DFT results

crystal & space group & method & result \\
\hline
Ga$_3$SnB$_4$O$_{12}$ & R32 & r²SCAN & cell volume per atom 10 A^3/atom \\
cesium rubidium mercury phosphide Cs$_2$Rb$_2$HgP$_2$ & R$\bar{3}$m & r²SCAN+rVV10 & E$_f$ -0.5 eV per atom \\